Computed values

Formula & Space group & Functional & Formation energy [eV per atom] \\
\hline
Mg3FeTe4 & P-4m2 & PET-OMat-S (machine-learned potential) & -0.56 \\
Ru3Si2 (ruthenium silicide) & P-6m2, #187 & PET-OMat-S (machine-learned potential) & -0.12 \\